First-principles data

[r2SCAN+rVV10] Si(nPr)(OMe)3 adsorbed on α-cristobalite SiO2(101) with 4.9 single silanols per nm², coverage 0.61 per nm², intact: deformation energy of the surface = 0.37 eV, deformation energy of the adsorbate = 0.11 eV, interaction energy of the deformed adsorbate and surface = -1.62 eV, nonlocal dispersion term of the adsorption energy = -0.43 eV
[r2SCAN+rVV10] HNEtMe adsorbed on bare α-Al2O3(0001), coverage 0.73 per nm², intact: deformation energy of the surface = 0.36 eV, deformation energy of the adsorbate = 0.07 eV, interaction energy of the deformed adsorbate and surface = -2.70 eV, nonlocal dispersion term of the adsorption energy = -0.33 eV
[r2SCAN+rVV10] atomic N adsorbed on bare monoclinic HfO2(-111), coverage 0.76 per nm² (remark: a bond of the surface opens): deformation energy of the surface = 3.60 eV, interaction energy of the deformed adsorbate and surface = -5.56 eV, nonlocal dispersion term of the adsorption energy = -0.09 eV, zero-point energy change on adsorption = 0.11 eV, highest harmonic wavenumber of the adsorbate = 1310 cm-1
[r2SCAN+rVV10] 3-hexyne adsorbed on diamond(100)-(2×1), with one H on each dimer atom, coverage 0.99 per nm², intact: deformation energy of the surface = 0.00 eV, deformation energy of the adsorbate = 0.00 eV, interaction energy of the deformed adsorbate and surface = -0.51 eV, nonlocal dispersion term of the adsorption energy = -0.38 eV